We ran r2SCAN+rVV10 with HSE06 band edges on V2MoO8(010) (Cmm2)/ZnS(10-10) (P63mc) [4H polytype] and found that its valence offset (film less substrate) is -1.14 eV and its conduction offset (film less substrate) is -2.63 eV. We ran r2SCAN+rVV10 on ZnPdF6(0001) (R-3) on top of MoSe2(0001) (P63/mmc) and found that its work of separation is 0.458 J/m², its shortest distance across is 2.91 Å and its interface dipole is 2.84 eV. When SnTe(100) (Fm-3m) on top of BaSnO3(100) (Pm-3m) is calculated with r2SCAN+rVV10, the work of separation is 0.843 J/m², the shortest distance across is 2.29 Å and the interface dipole is 0.614 eV. We ran HSE06 + SOC on the interface of ZnxCd1−xSe (x = 0.375) with Zn0.375Cd0.1875Mg0.4375S0.4375Se0.5625 (substrate: InP(001)) and found that its electron barrier from the first layer into the second is 0.640 eV, its hole barrier from the first layer into the second is 0.455 eV, its calculated first layer's gap is 1.62 eV and its calculated second layer's gap is 2.71 eV.